First-principles data

- (001)-oriented polar orthorhombic Hf0.5Zr0.5O2 (space group Pca2_1) between short-circuited (110)-oriented nickel electrodes, 8 cation planes thick, ordered alloy, fcc Ni strained to fit the film, abrupt single-domain model, polarization counted from cubic fluorite, at the interface that the polarization points toward: r2SCAN+rVV10 (remark: not checked against measurements; the film reconstructed here) distance along the interface normal from the film's last cations to the 1st electrode layer 2.19 angstrom, out-of-plane buckling of the electrode's atomic layer adjacent to the film 0.19 angstrom, area-normalized Bader charge of the adjacent half-electrode -1.50 e/nm², mean magnetic moment in the electrode's first plane 0.60 μB, avg. Bader charge, outermost film O -1.27 e, maximum height of the film's O atoms above its outermost cation plane 0.61 angstrom